Simulation summary

Compound & System & Functional & Remark & Result \\
\hline
dangling bond of N3≡Ga• type near the SiO2 interface with both polar faces of Al0.25Ga0.75N & 0.5 Å from interface 1 on the Al0.25Ga0.75N side, metal-face Al0.25Ga0.75N(0001) in contact with SiO2 & HSE06 hybrid DFT & one site in one model; this method failed its lab check on Si and SiC & defect level above the Al0.25Ga0.75N VBM for a change of charge from 0 to -1 with atoms frozen in the initial-state geometry 4.27 eV; lattice relaxation energy following the vertical 0 → -1 transition 0.60 eV; defect level above the Al0.25Ga0.75N VBM for a change of charge from -1 to 0 with atoms frozen in the initial-state geometry 2.59 eV; lattice relaxation energy following the vertical -1 → 0 transition 1.08 eV; total mass-weighted displacement, 0/-1 3.6 amu^½ Å \\
V_N near the interfaces of Si3N4 on polar-terminated Al0.25Ga0.75N & 5.8 Å deep in Al0.25Ga0.75N from interface 2, the N-polar (000-1) face of Al0.25Ga0.75N in contact with Si3N4, coordinated by 2 Al and 2 Ga & HSE06 hybrid DFT & one site in one model; this method missed its lab check & defect level above the Al0.25Ga0.75N VBM for a change of charge from +3 to +2 with atoms frozen in the initial-state geometry 1.90 eV; lattice relaxation energy following the vertical +3 → +2 transition 1.03 eV; total mass-weighted displacement, +3/+2 3.6 amu^½ Å \\